{"formula": "Sn2PbGe3Si4", "sg": "Pm", "xc": "GGA-PBE", "Sn–neighbour distance averaged over the 4 closest atoms [Å]": 2.615, "Pb–neighbour distance averaged over the 4 closest atoms [Å]": 2.679}